Relaxed structures from a DFT study of these cases:
- interstitial H in CuAl (C2/m)
- off-center H on Al's site in CuAl (C2/m)
- H at a vacancy of Cu near Cu on Al's site in CuAl (C2/m)
- the rearranged defect that began as H on Al's site in CuAl (C2/m)
- off-center H on Cu's site in CuAl (C2/m)
- interstitial H next to a vacancy of Cu in CuAl (C2/m)

They can include metastable forms and reference structures, such as a clean host or a free molecule. Learned potentials proposed many of the starting structures, and made any amorphous part.

A periodic cell (Al119Cu120H), relaxed in r2SCAN:
240
Lattice="-8.0556 -12.1939 -5.623 -8.0556 12.1939 -5.623 15.8991 0 -5.6252" pbc="T T T"
Cu -2.393 0.065 -15.544
Al -0.161 0.006 -14.273
Al -2.326 -2.032 -14.217
Al -2.157 2.06 -14.063
Al 3.812 4.07 -14.052
Al 3.82 -4.075 -14.049
Al 3.82 0.011 -14.049
Al 1.777 -2.032 -13.844
Al -4.185 0.051 -13.823
Al 1.799 2.034 -13.841
Cu 5.694 -8.134 -12.595
Cu -0.289 -6.106 -12.589
Cu -1.955 -4.055 -12.564
Cu 5.702 -4.069 -12.593
Cu -7.883 -2.032 -12.584
Cu -0.357 -2.032 -12.641
Cu -6.273 -0.006 -12.601
Cu -1.955 -0.009 -12.564
Cu 5.702 0.004 -12.593
Cu -0.289 2.041 -12.589
Cu 5.694 4.07 -12.595
Cu -0.292 6.1 -12.596
Cu 5.669 8.135 -12.563
Cu 4.052 -6.099 -12.521
Cu 4.046 -2.032 -12.536
Cu -7.929 2.033 -12.531
Cu 4.052 2.035 -12.521
Cu -1.935 4.069 -12.526
Cu 4.042 6.113 -12.502
Al 6.409 -10.182 -11.277
Al 0.411 -8.14 -11.265
Al 6.398 -6.105 -11.271
Al 0.382 -4.057 -11.29
Cu -10.106 -2.032 -11.257
Al -5.579 -2.032 -11.274
Al -2.681 -2.032 -11.26
Cu 1.836 -2.032 -11.261
Al 6.393 -2.032 -11.273
Al -11.57 -0.006 -11.268
Al 0.382 -0.008 -11.29
Al -5.587 2.032 -11.28
Al 6.398 2.04 -11.271
Al 0.411 4.076 -11.265
Al 6.409 6.118 -11.277
Al 0.413 8.139 -11.284
H 7.717 10.162 -11.263
Al 3.302 -8.139 -11.219
Al -2.68 -6.093 -11.232
Cu 1.85 -6.101 -11.243
Cu -4.134 -4.069 -11.232
Al 3.295 -4.064 -11.221
Cu 7.843 -4.067 -11.245
Al -8.655 -0.009 -11.238
Cu -4.134 0.005 -11.232
Al 3.295 0 -11.221
Cu 7.843 0.003 -11.245
Cu -10.119 2.027 -11.246
Al -2.68 2.028 -11.232
Cu 1.85 2.037 -11.243
Cu -4.136 4.064 -11.245
Al 3.302 4.074 -11.219
Al -2.684 6.099 -11.22
Cu 1.865 6.127 -11.247
Cu 7.834 8.246 -11.241
Cu 7.834 12.077 -11.241
Al 3.39 8.246 -11.102
Cu 6.017 10.162 -11.149
Cu 5.643 -8.124 -9.971
Cu -0.345 -6.096 -9.966
Cu -6.325 -4.064 -9.962
Cu 5.64 -4.067 -9.968
Cu -0.351 -2.032 -9.967
Cu -6.325 -0.001 -9.962
Cu 5.64 0.002 -9.968
Cu -12.318 2.031 -9.966
Cu -0.345 2.031 -9.966
Cu -6.333 4.067 -9.961
Cu 5.643 4.06 -9.971
Cu -0.334 6.105 -9.967
Cu 3.998 -10.168 -9.893
Cu -1.989 -8.13 -9.898
Cu 3.994 -6.097 -9.895
Cu -1.99 -4.06 -9.904
Cu -12.267 -2.032 -9.909
Cu -7.968 -2.032 -9.904
Cu 3.99 -2.032 -9.902
Cu -13.961 0.009 -9.883
Cu -1.99 -0.004 -9.904
Cu -7.975 2.029 -9.899
Cu 3.994 2.032 -9.895
Cu -1.989 4.065 -9.898
Cu 3.998 6.103 -9.893
Cu -1.981 8.131 -9.902
Cu 5.663 8.064 -9.921
Al 1.906 -10.144 -8.651
Al 7.903 -8.118 -8.651
Al 7.891 -4.069 -8.651
Al 1.901 -2.032 -8.654
Al 7.891 0.004 -8.651
Al 7.903 4.053 -8.651
Al 1.906 6.079 -8.651
Al -4.071 8.132 -8.658
Al 2.079 10.162 -8.747
Al -4.078 -8.134 -8.649
Al -10.066 -6.103 -8.648
Al 1.905 -6.096 -8.648
Al -4.076 -4.063 -8.641
Al -10.046 -2.032 -8.638
Al -4.076 -0.001 -8.641
Al -10.066 2.038 -8.648
Al 1.905 2.032 -8.648
Al -4.078 4.069 -8.649
Al -10.081 6.108 -8.633
Al 7.894 8.124 -8.65
Al -0.11 -8.128 -8.434
Al -6.092 -6.099 -8.437
Al 5.878 -6.095 -8.434
Al -0.112 -4.064 -8.437
Al 11.856 -4.083 -8.418
Al -6.092 -2.032 -8.431
Al 5.874 -2.032 -8.44
Al -0.112 -0.001 -8.437
Al 11.856 0.018 -8.418
Al -6.092 2.034 -8.437
Al 5.878 2.031 -8.434
Al -0.11 4.064 -8.434
Al 11.868 4.059 -8.429
Al -6.097 6.096 -8.435
Al 5.899 6.069 -8.44
Al -0.086 8.131 -8.45
Al -2.119 -10.169 -8.222
Al -8.115 -8.13 -8.216
Al 3.866 -8.13 -8.216
Al -2.125 -6.096 -8.221
Al 9.857 -6.098 -8.213
Al -8.11 -4.069 -8.221
Al 3.857 -4.066 -8.222
Al -2.127 -2.032 -8.212
Al 9.82 -2.032 -8.23
Al -8.11 0.004 -8.221
Al 3.857 0.001 -8.222
Al -2.125 2.032 -8.221
Al 9.857 2.033 -8.213
Al -8.115 4.065 -8.216
Al 3.866 4.065 -8.216
Al -2.119 6.104 -8.222
Al 9.854 6.095 -8.218
Al -8.126 8.112 -8.207
Al 3.87 8.078 -8.2
Al -2.1 10.162 -8.229
Cu -4.212 -10.168 -6.974
Cu 1.772 -8.126 -6.972
Cu -4.212 -6.097 -6.974
Cu 1.767 -4.062 -6.971
Cu -4.215 -2.032 -6.957
Cu 7.744 -2.032 -6.972
Cu 12.029 -2.032 -6.981
Cu 1.767 -0.002 -6.971
Cu -4.212 2.032 -6.974
Cu 7.763 2.029 -6.973
Cu 1.772 4.061 -6.972
Cu -4.212 6.103 -6.974
Cu 1.783 8.136 -6.978
Cu -4.185 10.162 -6.996
Cu -5.857 -8.135 -6.903
Cu 0.123 -6.096 -6.902
Cu -5.864 -4.069 -6.904
Cu 6.106 -4.066 -6.911
Cu 0.12 -2.032 -6.903
Cu -5.864 0.004 -6.904
Cu 6.106 0.001 -6.911
Cu 13.725 -0.006 -6.94
Cu 0.123 2.031 -6.902
Cu 12.098 2.017 -6.879
Cu -5.857 4.07 -6.903
Cu 6.12 4.06 -6.903
Cu 0.126 6.096 -6.908
Cu -5.86 8.121 -6.918
Al 8.468 -0.01 -5.661
Al 2.468 6.097 -5.657
Al -6.617 -10.188 -5.599
Cu -8.054 -8.155 -5.622
Al -3.52 -8.133 -5.648
Al -0.619 -8.128 -5.595
Al -6.609 -6.108 -5.598
Cu -2.072 -6.097 -5.617
Al 2.466 -6.095 -5.647
Al -3.527 -4.063 -5.634
Al -0.621 -4.062 -5.589
Cu 3.918 -4.063 -5.625
Al -6.6 -2.032 -5.593
Cu -2.074 -2.032 -5.594
Al 2.463 -2.032 -5.644
Al 5.373 -2.032 -5.596
Cu 9.905 -2.032 -5.636
Al -3.527 -0.002 -5.634
Al -0.621 -0.003 -5.589
Cu 3.918 -0.002 -5.625
Al -6.609 2.043 -5.598
Cu -2.072 2.033 -5.617
Al 2.466 2.031 -5.647
Al 5.372 2.03 -5.597
Cu 9.921 2.002 -5.624
Cu -8.054 4.091 -5.622
Al -3.52 4.068 -5.648
Al -0.619 4.064 -5.595
Cu 3.92 4.065 -5.622
Al -6.617 6.123 -5.599
Cu -2.064 6.103 -5.623
Al -3.514 8.135 -5.645
Al -0.599 8.138 -5.615
Al -6.386 10.162 -5.59
Al 11.446 -0.117 -5.479
Cu -5.906 -8.135 -4.273
Cu -4.27 -6.1 -4.346
Cu 0.067 -6.096 -4.263
Cu -5.915 -4.072 -4.272
Cu 1.721 -4.065 -4.336
Cu -4.253 -2.032 -4.292
Cu 0.069 -2.032 -4.26
Cu 7.732 -2.032 -4.337
Cu -5.915 0.007 -4.272
Cu 1.721 0 -4.336
Cu 6.075 -0.001 -4.279
Cu -4.27 2.035 -4.346
Cu 0.067 2.031 -4.263
Cu 7.722 2.024 -4.344
Cu -5.906 4.071 -4.273
Cu 1.722 4.062 -4.338
Cu -4.263 6.098 -4.343
Cu 0.081 6.101 -4.276
Cu -5.905 8.12 -4.26
Al 3.984 -0.003 -3.035
Al -2.026 2.021 -3.01
Al -1.985 -2.032 -2.939
Al 1.953 -2.032 -2.805
Al 7.97 -0.002 -2.827
Al 1.958 2.033 -2.812
Al -0.071 0.017 -2.584
Cu 2.196 0.009 -1.295

A periodic cell (Al120Cu119H), relaxed in r2SCAN:
240
Lattice="-8.0556 -12.1939 -5.623 -8.0556 12.1939 -5.623 15.8991 0 -5.6252" pbc="T T T"
Cu -2.44 -0.01 -15.596
Al -0.183 -0.039 -14.358
Al 3.811 -4.062 -14.06
Al -2.16 -2.022 -14.082
Al -2.147 2.004 -14.089
Al 3.808 4.068 -14.054
Al 1.793 -2.021 -13.858
Al 1.776 1.999 -13.871
Al -4.196 -0.004 -13.833
Cu 5.703 -8.139 -12.592
Cu -0.291 -6.096 -12.602
Cu 5.696 -4.059 -12.601
Cu -0.293 -2.037 -12.599
Cu -6.283 -0.001 -12.595
Cu 5.703 0.004 -12.593
Cu -0.296 2.027 -12.593
Cu 5.697 4.076 -12.595
Cu -0.292 6.094 -12.599
Cu 5.692 8.148 -12.588
Cu 4.052 -6.098 -12.533
Cu -1.938 -4.062 -12.539
Cu -7.925 -2.034 -12.527
Cu 4.057 -2.036 -12.524
Cu -1.93 -0.005 -12.525
Cu -7.926 2.032 -12.525
Cu 4.048 2.033 -12.538
Cu -1.94 4.055 -12.545
Cu 4.049 6.1 -12.531
Al 6.275 -10.186 -11.277
Al 0.401 -8.129 -11.277
Al 6.379 -6.084 -11.274
Cu -4.133 -4.066 -11.25
Al 0.403 -4.066 -11.273
Al -5.585 -2.034 -11.273
Cu 1.854 -2.033 -11.254
Al 6.393 -2.032 -11.267
Al -11.563 -0.002 -11.27
Al 0.4 -0.004 -11.292
Al -5.585 2.032 -11.271
Cu 1.853 2.028 -11.261
Al 6.396 2.042 -11.269
Cu -4.131 4.062 -11.252
Al 0.4 4.061 -11.274
Al 6.398 6.123 -11.272
Al 0.4 8.127 -11.273
Al 6.435 10.246 -11.273
Al 3.307 -8.132 -11.224
Al -2.682 -6.098 -11.226
Cu 1.856 -6.1 -11.25
Al 3.306 -4.067 -11.222
Cu -10.115 -2.035 -11.246
Al -2.68 -2.033 -11.227
Al -8.665 -0.001 -11.216
Cu -4.134 -0.001 -11.243
Al 3.307 -0.002 -11.223
Cu -10.116 2.031 -11.243
Al -2.679 2.027 -11.232
Al 3.304 4.065 -11.222
Al -2.68 6.093 -11.225
Cu 1.853 6.097 -11.248
Al 3.306 8.131 -11.223
Cu 5.662 -8.139 -9.963
Cu -0.34 -6.098 -9.964
Cu -6.327 -4.067 -9.963
Cu 5.644 -4.059 -9.962
Cu -12.31 -2.034 -9.965
Cu -0.34 -2.033 -9.966
Cu -6.326 0 -9.96
Cu 5.646 0.003 -9.963
Cu -0.34 2.027 -9.96
Cu -6.326 4.066 -9.96
Cu 5.647 4.074 -9.966
Cu -0.34 6.094 -9.964
Cu 5.643 8.146 -9.974
Cu 3.979 -10.165 -9.885
Cu -1.989 -8.13 -9.897
Cu 4.003 -6.101 -9.899
Cu -1.987 -4.066 -9.901
Cu -7.973 -2.035 -9.894
Cu 3.998 -2.034 -9.897
Cu -13.937 -0.011 -9.897
Cu -1.987 -0.002 -9.896
Cu -12.283 2.03 -9.932
Cu -7.971 2.033 -9.893
Cu 3.998 2.033 -9.903
Cu -1.986 4.059 -9.903
Cu 3.998 6.098 -9.898
Cu -1.988 8.127 -9.898
Cu 3.987 10.159 -9.894
Al 1.912 -6.1 -8.652
Al -4.075 -4.067 -8.653
Al 7.898 -4.064 -8.653
Al 1.908 -2.036 -8.652
Al 7.894 0 -8.653
Al 1.91 2.031 -8.655
Al -4.075 4.066 -8.651
Al 7.897 4.069 -8.655
Al 7.904 8.127 -8.655
Al 1.9 -10.162 -8.646
Al -4.08 -8.14 -8.647
Al 7.905 -8.129 -8.65
Al -10.065 -6.093 -8.649
Al -10.06 -2.033 -8.647
Al -4.074 0 -8.647
Al -10.05 2.039 -8.636
Al -10.069 6.099 -8.647
Al 1.91 6.097 -8.65
Al -4.078 8.132 -8.647
Al 1.905 10.157 -8.65
Al -0.106 -8.131 -8.436
Al -6.095 -6.098 -8.433
Al 5.882 -6.098 -8.438
Al -0.106 -4.065 -8.436
Al -6.091 -2.032 -8.436
Al 5.879 -2.032 -8.435
Al -12.067 -0.01 -8.426
Al -0.106 -0.004 -8.436
Al 11.855 -0.01 -8.445
Al -6.09 2.036 -8.432
Al 5.878 2.036 -8.439
Al -0.106 4.063 -8.436
Al -6.093 6.105 -8.431
Al 5.881 6.105 -8.44
Al -0.106 8.128 -8.436
Al -2.112 -10.162 -8.225
Al -8.117 -8.129 -8.221
Al 3.867 -8.14 -8.224
Al -2.125 -6.1 -8.22
Al 9.852 -6.093 -8.222
Al -8.11 -4.064 -8.219
Al 3.863 -4.067 -8.218
Al -2.12 -2.036 -8.219
Al 9.848 -2.033 -8.225
Al -8.107 0 -8.218
Al 3.862 0 -8.224
Al -2.123 2.031 -8.217
Al 9.838 2.039 -8.236
Al -8.109 4.069 -8.216
Al 3.863 4.066 -8.22
Al -2.122 6.097 -8.221
Al 9.856 6.099 -8.224
Al -8.117 8.127 -8.217
Al 3.866 8.132 -8.224
Al -2.117 10.157 -8.221
Cu -4.191 -10.165 -6.986
Cu 1.777 -8.13 -6.974
Cu -4.215 -6.101 -6.972
Cu 1.774 -4.066 -6.971
Cu -4.21 -2.034 -6.974
Cu 7.761 -2.035 -6.977
Cu 1.775 -0.002 -6.975
Cu 13.725 -0.011 -6.974
Cu -4.21 2.033 -6.968
Cu 7.759 2.033 -6.978
Cu 1.774 4.059 -6.968
Cu -4.21 6.098 -6.973
Cu 1.776 8.127 -6.973
Cu -4.2 10.159 -6.977
Cu -5.874 -8.139 -6.908
Cu 0.128 -6.098 -6.907
Cu -5.857 -4.059 -6.909
Cu 6.115 -4.067 -6.908
Cu 0.128 -2.033 -6.905
Cu 12.097 -2.034 -6.906
Cu -5.859 0.003 -6.908
Cu 6.114 0 -6.911
Cu 0.128 2.027 -6.911
Cu 12.071 2.03 -6.94
Cu -5.859 4.074 -6.905
Cu 6.113 4.066 -6.911
Cu 0.128 6.094 -6.908
Cu -5.855 8.146 -6.897
Al 8.453 -0.001 -5.655
H -8.056 -10.78 -5.623
Al -6.488 -10.186 -5.594
Cu -8.056 -8.076 -5.623
Al -3.52 -8.132 -5.647
Al -0.613 -8.129 -5.595
Al -6.592 -6.084 -5.598
Cu -2.068 -6.1 -5.621
Al 2.469 -6.098 -5.646
Cu -8.056 -4.067 -5.623
Al -3.518 -4.067 -5.649
Al -0.615 -4.066 -5.599
Cu 3.921 -4.066 -5.621
Al -6.606 -2.032 -5.604
Cu -2.066 -2.033 -5.617
Al 2.468 -2.033 -5.644
Al 5.373 -2.034 -5.598
Cu 9.903 -2.035 -5.625
Cu -8.056 0.002 -5.623
Al -3.519 -0.002 -5.648
Al -0.612 -0.004 -5.58
Cu 3.922 -0.001 -5.628
Al 11.351 -0.002 -5.602
Al -6.608 2.042 -5.602
Cu -2.065 2.028 -5.61
Al 2.467 2.027 -5.639
Al 5.373 2.032 -5.6
Cu 9.904 2.031 -5.628
Cu -8.056 4.085 -5.623
Al -3.516 4.065 -5.65
Al -0.612 4.061 -5.598
Cu 3.919 4.062 -5.62
Al -6.61 6.123 -5.599
Cu -2.065 6.097 -5.623
Al 2.467 6.093 -5.646
Al -3.518 8.131 -5.649
Al -0.612 8.127 -5.598
Cu -8.056 8.201 -5.623
Al -6.647 10.246 -5.598
Cu -5.915 -8.139 -4.279
Cu -4.264 -6.098 -4.338
Cu 0.079 -6.096 -4.269
Cu -5.908 -4.059 -4.27
Cu 1.726 -4.062 -4.332
Cu -4.269 -2.036 -4.347
Cu 0.081 -2.037 -4.272
Cu 7.713 -2.034 -4.344
Cu -5.915 0.004 -4.279
Cu 1.718 -0.005 -4.346
Cu 6.071 -0.001 -4.277
Cu -4.26 2.033 -4.334
Cu 0.084 2.027 -4.279
Cu 7.714 2.032 -4.346
Cu -5.909 4.076 -4.276
Cu 1.727 4.055 -4.326
Cu -4.261 6.1 -4.341
Cu 0.08 6.094 -4.272
Cu -5.904 8.148 -4.283
Al -2.005 -2.021 -3.013
Al 3.984 -0.004 -3.038
Al -1.988 1.999 -3.001
Al -4.023 -4.062 -2.811
Al 1.948 -2.022 -2.789
Al 7.95 -0.001 -2.813
Al 1.935 2.004 -2.782
Al -4.021 4.068 -2.818
Al -0.029 -0.039 -2.513
Cu 2.228 -0.01 -1.275

A periodic cell (Al120Cu119H), relaxed in r2SCAN:
240
Lattice="-8.0556 -12.1939 -5.623 -8.0556 12.1939 -5.623 15.8991 0 -5.6252" pbc="T T T"
Cu -2.458 -0.013 -15.57
Al -0.202 0.008 -14.399
Al 3.807 -4.061 -14.061
Al -2.167 -2.024 -14.072
Al -2.169 2.015 -14.063
Al 3.811 4.065 -14.058
Al 1.775 -2.005 -13.873
Al 1.78 2.01 -13.867
Al -4.206 -0.005 -13.82
Cu 5.694 -8.152 -12.59
Cu -0.292 -6.096 -12.6
Cu 5.694 -4.071 -12.599
Cu -0.298 -2.032 -12.602
Cu -6.29 -0.002 -12.589
Cu 5.697 -0.001 -12.598
Cu -0.296 2.033 -12.597
Cu 5.696 4.069 -12.597
Cu -0.29 6.098 -12.599
Cu 5.694 8.138 -12.589
Cu 4.049 -6.098 -12.53
Cu -1.941 -4.063 -12.537
Cu -7.929 -2.034 -12.524
Cu 4.047 -2.032 -12.538
Cu -1.928 -0.002 -12.529
Cu -7.93 2.032 -12.526
Cu 4.049 2.033 -12.537
Cu -1.941 4.064 -12.538
Cu 4.052 6.101 -12.529
Al 0.402 -8.129 -11.273
Al 6.396 -6.114 -11.276
Al 0.4 -4.063 -11.274
Al -5.588 -2.034 -11.268
Cu 1.852 -2.03 -11.265
Al 6.397 -2.037 -11.276
Al -11.567 0 -11.273
Al 0.4 0 -11.298
Al -5.588 2.032 -11.271
Cu 1.854 2.031 -11.262
Al 6.395 2.037 -11.275
Cu -4.133 4.063 -11.251
Al 0.402 4.065 -11.273
Al 6.394 6.112 -11.272
Al 0.404 8.13 -11.272
Al 6.379 -10.176 -11.181
Cu 7.84 -8.184 -11.246
Al 3.307 -8.129 -11.221
Al -2.683 -6.097 -11.222
Cu 1.853 -6.096 -11.249
Cu -4.135 -4.066 -11.247
Al 3.304 -4.064 -11.225
Cu -10.12 -2.033 -11.244
Al -2.682 -2.031 -11.227
Al -8.669 -0.001 -11.214
Cu -4.137 -0.001 -11.238
Al 3.306 0 -11.229
Cu -10.12 2.033 -11.244
Al -2.681 2.029 -11.224
Al 3.306 4.065 -11.224
Al -2.681 6.097 -11.222
Cu 1.854 6.097 -11.247
Al 3.309 8.131 -11.221
Cu 7.841 8.178 -11.247
Al 6.407 10.202 -11.236
Cu -0.342 -6.096 -9.964
Cu -6.329 -4.069 -9.956
Cu 5.648 -4.068 -9.969
Cu -12.322 -2.028 -9.968
Cu -0.341 -2.031 -9.967
Cu -6.33 -0.001 -9.957
Cu 5.651 -0.001 -9.969
Cu -12.314 2.032 -9.96
Cu -0.339 2.031 -9.968
Cu -6.329 4.067 -9.961
Cu 5.646 4.068 -9.967
Cu -0.341 6.096 -9.964
Cu 5.639 8.131 -9.962
Cu 3.986 -10.158 -9.884
Cu -1.99 -8.129 -9.896
Cu 5.638 -8.114 -9.945
Cu 3.997 -6.092 -9.897
Cu -1.989 -4.063 -9.9
Cu -7.976 -2.035 -9.891
Cu 4.002 -2.032 -9.905
Cu -13.961 0.002 -9.918
Cu -1.988 -0.001 -9.897
Cu -7.976 2.033 -9.893
Cu 4.002 2.032 -9.904
Cu -1.987 4.063 -9.9
Cu 3.997 6.096 -9.896
Cu -1.989 8.129 -9.896
Cu 3.982 10.154 -9.884
Al 1.908 -6.096 -8.652
Al 7.902 -4.063 -8.653
Al 1.912 -2.034 -8.661
Al 7.902 0.001 -8.655
Al 1.913 2.033 -8.659
Al -4.078 4.067 -8.652
Al 7.899 4.064 -8.653
Al 7.902 8.128 -8.652
Al 1.9 -10.161 -8.646
Al -4.081 -8.137 -8.645
Al 7.906 -8.126 -8.648
Al -10.07 -6.103 -8.648
Al -4.077 -4.066 -8.647
Al -10.065 -2.035 -8.648
Al -4.077 -0.001 -8.648
Al -10.064 2.034 -8.647
Al -10.069 6.095 -8.648
Al 1.909 6.096 -8.649
Al -4.078 8.134 -8.646
Al 1.899 10.156 -8.646
Al -0.108 -8.13 -8.435
Al -6.095 -6.106 -8.429
Al 5.881 -6.091 -8.434
Al -0.106 -4.065 -8.438
Al -6.094 -2.035 -8.429
Al 5.886 -2.033 -8.441
Al -12.079 0 -8.438
Al -0.1 0 -8.446
Al -6.095 2.034 -8.433
Al 5.884 2.033 -8.44
Al -0.106 4.064 -8.436
Al 11.862 4.069 -8.432
Al -6.093 6.103 -8.432
Al 5.881 6.099 -8.437
Al -0.108 8.129 -8.434
Al -0.111 12.193 -8.432
Al -2.121 -10.159 -8.221
Al -8.115 -8.134 -8.213
Al 3.857 -8.129 -8.219
Al -2.125 -6.098 -8.221
Al 9.856 -6.096 -8.222
Al -8.113 -4.069 -8.216
Al 3.866 -4.063 -8.222
Al -2.122 -2.032 -8.219
Al 9.863 -2.023 -8.218
Al -8.111 -0.001 -8.216
Al 3.868 0 -8.23
Al -2.123 2.032 -8.228
Al 9.861 2.03 -8.22
Al -8.112 4.065 -8.218
Al 3.866 4.064 -8.221
Al -2.123 6.097 -8.22
Al 9.853 6.101 -8.225
Al -8.114 8.119 -8.218
Al 3.859 8.128 -8.218
Al -2.12 10.158 -8.221
Cu -4.205 -10.163 -6.976
Cu 1.771 -8.129 -6.971
Cu -4.212 -6.098 -6.971
Cu 1.776 -4.064 -6.974
Cu -4.21 -2.032 -6.968
Cu 7.769 -2.031 -6.979
Cu 1.781 0 -6.988
Cu 13.798 0.015 -6.969
Cu -4.213 2.035 -6.978
Cu 7.768 2.034 -6.979
Cu 1.776 4.063 -6.972
Cu -4.212 6.098 -6.973
Cu 1.771 8.125 -6.967
Cu -4.204 10.161 -6.977
Cu -5.859 -8.144 -6.896
Cu 0.127 -6.097 -6.907
Cu -5.86 -4.071 -6.904
Cu 6.119 -4.063 -6.908
Cu 0.131 -2.033 -6.916
Cu 12.119 -2.021 -6.899
Cu -5.859 0.001 -6.905
Cu 6.119 0 -6.913
Cu 0.134 2.031 -6.912
Cu 12.126 2.025 -6.9
Cu -5.859 4.071 -6.905
Cu 6.116 4.066 -6.91
Cu 0.126 6.094 -6.905
Cu -5.858 8.144 -6.9
Al 2.473 -2.033 -5.652
Al -6.646 -10.228 -5.588
Al -3.524 -8.133 -5.647
Al -0.615 -8.129 -5.596
Al -6.607 -6.114 -5.595
Cu -2.069 -6.1 -5.622
Al 2.469 -6.096 -5.647
Cu -8.053 -4.077 -5.621
Al -3.519 -4.063 -5.644
Al -0.615 -4.067 -5.605
Cu 3.922 -4.063 -5.621
Al -6.6 -2.035 -5.593
Cu -2.063 -2.032 -5.616
Al 5.378 -2.032 -5.601
Cu 9.91 -2.031 -5.625
Cu -8.054 0 -5.624
Al -3.515 0.002 -5.65
Al -0.612 -0.001 -5.608
Cu 3.929 0 -5.636
Al 8.453 0.001 -5.649
Al 11.353 0.004 -5.591
Al -6.61 2.038 -5.6
Cu -2.065 2.034 -5.644
Al 2.472 2.032 -5.648
Al 5.378 2.033 -5.602
Cu 9.911 2.034 -5.626
Cu -8.056 4.079 -5.623
Al -3.517 4.067 -5.644
Al -0.611 4.061 -5.596
Cu 3.92 4.063 -5.62
Al -6.608 6.116 -5.599
Cu -2.067 6.098 -5.622
Al 2.466 6.093 -5.642
Al -3.522 8.132 -5.649
Al -0.615 8.127 -5.594
Al -6.666 10.238 -5.606
Cu 1.74 -0.001 -4.375
Cu -4.276 2.038 -4.358
Cu -5.907 -8.142 -4.28
Cu -4.264 -6.098 -4.339
Cu 0.078 -6.095 -4.27
Cu -5.902 -4.064 -4.269
Cu 1.728 -4.061 -4.333
Cu -4.246 -2.024 -4.323
Cu 0.09 -2.041 -4.289
Cu 7.713 -2.033 -4.342
Cu -5.903 0.002 -4.272
Cu 6.068 0 -4.274
Cu 0.075 2.021 -4.267
Cu 7.713 2.033 -4.343
Cu -5.913 4.074 -4.275
Cu 1.724 4.053 -4.329
Cu -4.264 6.101 -4.34
Cu 0.078 6.092 -4.268
Cu -5.909 8.148 -4.286
Al -2.04 2.068 -3.077
Al -1.983 -2.025 -3.005
Al 3.98 -0.001 -3.033
Al -4.022 -4.061 -2.808
Al 1.945 -2.016 -2.787
Al -4.012 0.013 -2.808
Al 1.941 2.01 -2.786
Al -0.01 -0.027 -2.623
Cu 2.214 -0.001 -1.266
H -0.657 0.705 -0.976
